Calculated properties

HfS$_{2}$, freestanding sheet | DFT-PBE | electron affinity χ: 5.11 eV
hexagonal MoTiS$_{2}$Te$_{2}$ [No. 187] | DFT (LDA) | electronic DOS in a window of about ±0.2 eV centered on the Fermi energy: 0.660 states/eV per atom